r²SCAN+rVV10 gives Rh_2 on hydroxylated α-Al₂O₃(0001) (15.3 bridging OH nm⁻²) (no reaction with the surface) (remark: this method missed its lab check) an energy of the heaped or upright form less the flat-lying form of -0.15 eV.
ωB97M-V without VV10//ωB97X-D3(BJ) gives gaseous SnEt4 (name: tetraethyltin) a dipole moment of 0.01 D.
r²SCAN+rVV10 with PBEsol's Born charges and ε∞ predicts that r-TiO₂ (rutile phase) ((111)-oriented single-domain C2/m film, biaxial misfit strain u_m = -2%, parent rutile axes ordered a ≤ b, 0 K, fixed-strain boundary conditions) (remark: this method missed its lab check; functionals disagree on whether it's polar; undoped rutile TiO2 comes out much too soft) has a mean static permittivity of 314, a static permittivity normal to the film of 650, a static permittivity along a of 292, a static permittivity along b of 292 and a static permittivity along c of 359.
r2SCAN meta-GGA predicts that SiO₂ [P3₁21] (low-quartz structure, stretched by the same strain along both in-plane axes of (101̄0), thickness free to change) has a strain normal to the plane (at 14% biaxial strain) of -8.6 %, a strain normal to the plane (at 16% biaxial strain) of -10.4 %, a strain normal to the plane (at 18% biaxial strain) of -12.2 %, a strain normal to the plane (at 20% biaxial strain) of -14.0 %, a strain normal to the plane (at 22% biaxial strain) of -15.5 % and a strain normal to the plane (at 22.5% biaxial strain) of -15.7 %.
PBEsol ΔSCF on r²SCAN+rVV10 geometries gives a surface Mo atom (bonded to H and 10 Mo, and to C of the adsorbate; 0.1 Å above the adsorbate-free surface's top heavy atom; one of 2 alike) beside the adsorbed product of the step Me* → CH2* + H* (earlier: Me is adsorbed alone) on clean (110) surface of molybdenum (coverage = 0.89/nm2) (remark: the product may have lower forms) a core-level Mo 3d5/2 binding energy (from the Fermi level, calibrated to one measured line) of 227.82 eV and a core-level Mo 3d5/2 binding-energy shift (relative to the substrate's own line) of -0.08 eV.
LAK ΔSCF on r²SCAN geometries predicts that an O atom (of a hydroxyl; neighbours Ga at 1.92 Å (which has 5 O), Ga at 2.04 Å (5 O), In at 2.55 Å (6 O); H at 0.991 Å; 0.99 Å from the defect) at interstitial H (charge -1; as a hydroxyl; nearest metals Ga at 2.4 Å, Ga at 2.5 Å, In at 2.6 Å, Ga at 2.7 Å and In at 2.9 Å) in amorphous 1:4:1 indium-gallium-zinc oxide (remark: a learned potential made the glass; metals trap two of the electrons, and in HSE06 such forms are almost never as stable as charge +1; includes a lasting rearrangement of the glass; without the cell's charged background, about 0.2 eV higher per unit of positive charge) has a core-level O 1s binding-energy shift (relative to its element's mean in the defect-free film) of 1.50 eV.
HSE06 ΔSCF on r²SCAN geometries gives a vacancy of O next to a vacancy of O in Cu2O [Pn-3m] (charge 0, atom: Cu with 1 O at 1.96 Å and 3 Cu at 2.45 to 2.46 Å, 1.5 Å from the defect) (remark: such values missed their lab check, which had only other elements; less sure, as charge may have moved towards the hole) a core-level Cu 2p binding-energy shift (relative to the perfect crystal) of -0.06 eV.
CCSD(T)//ωB97X-D3(BJ) predicts that the gas-phase dissociative electron attachment e⁻ + SnCl2Br2 → SnCl2Br + Br⁻ (remark: not checked against measurements) has a thermochemical threshold energy at 0 K of -0.24 eV.
r2SCAN meta-GGA gives a Zn atom (bonded to 4 O; 3.56 Å from the defect) at an O vacancy (charge +2; the missing O was bonded to 1 Ga and 2 Zn; nearest metals Zn at 2.4 Å, Zn at 2.5 Å, Ga at 3.0 Å, Zn at 3.6 Å and Zn at 3.6 Å) in amorphous In-Ga-Zn oxide (In:Ga:Zn = 1:1:2) (remark: such values missed their lab check; a learned potential made the glass) a quadrupole coupling C_Q of ⁶⁷Zn of 24.8 MHz and a field-gradient asymmetry η of 0.85.
RPBE//r²SCAN+rVV10 predicts that the ligand transfer Cl* + Hacac → acac* + HCl, which hands acac to a top Hf atom (originally bonded to 4 O and 3 Cl) on chlorinated monoclinic HfO2(-111), with 9.2 Cl per nm² (1.31 nm² cell) (remark: r2SCAN+rVV10 missed its lab check on barriers; a higher saddle may lie on the way; a lower path may exist; includes the strain of a crowded layer) has an activation barrier (from the adsorbed state) of 1.61 eV, a transition-state energy (relative to the separated reactants) of 1.90 eV and an overall barrier (largest rise from any state to a later one, desorption included) of 1.90 eV.
DFT-LDA gives a 5-layer stack of MoS2 in AbA BaB CbC BcB CbC stacking (sites lettered from the bottom, anions in capitals) (remark: not checked against measurements) a valence band maximum relative to the vacuum above of -5.398 eV and a conduction band minimum relative to the vacuum above of -4.612 eV.
PBEsol + Landauer transport gives fcc Cu Σ5 (210)[001] symmetric tilt grain boundary with F segregant (on Cu sites, solute coverage 3.5 atoms/nm²) (remark: the same calculation in r2SCAN missed its lab check on pure metals' clean boundaries) a specific resistance added to the clean boundary's of 0.412 fΩ m², a specific resistance of 0.552 fΩ m², a mean electron reflection probability of 39.0 % and a Landauer conductance per area of 0.7075 ×10¹⁵ S/m².
optB86b-vdW on r²SCAN geometries predicts that dissolved Co in Re [P6₃/mmc] (remark: the same calculation in r2SCAN missed its lab check on differences between solutes) has an equilibrium activation energy of diffusion by vacancies, from its most stable site of 5.22 eV.
r²SCAN+rVV10 gives a lone Cu adatom on the Pt-alloyed Ru(0001) surface, with Pt in 25% of top-layer sites (remark: the added element's arrangement is assumed) a distance to the nearest Ru atom (at its lowest site) of 2.50 Å, a height above the clean surface's outermost atom (at its lowest site) of 1.79 Å, a Bader charge (at its lowest site) of 0.11 e and a magnitude of its Hirshfeld spin moment (at its lowest site) of 0.00 μB.
r2SCAN meta-GGA predicts that borosilicate glass with four B for every 15 Si, containing one interstitial Cu atom (charge state 0, averaged over cells) (remark: not checked against measurements; the glass is a bond-switching model) has a barrier to migrate 10 Å from its lowest site of 0.45 eV.
r²SCAN+rVV10 predicts that a zero-bias junction of FE ZrO₂(001) (Pca2_1) with N-terminated MoN(0001) on both sides (monodomain film of 8 cation layers, abrupt interfaces, MoN in the NiAs structure strained to match it, cubic fluorite as the nonpolar reference, layer 1 at the tail of the polarization vector) (remark: not checked against measurements; the electrode is strained by up to 7.6%; an electrode reconstructed) has a density of states at the Fermi level in cation plane 1 of 0.016 per eV per cation, a density of states at the Fermi level in cation plane 2 of 0.00080 per eV per cation, a density of states at the Fermi level in cation plane 3 of 4.9e-05 per eV per cation, a density of states at the Fermi level in cation plane 4 of 3.6e-06 per eV per cation, a density of states at the Fermi level in cation plane 5 of 1.1e-05 per eV per cation and a density of states at the Fermi level in cation plane 6 of 0.00016 per eV per cation.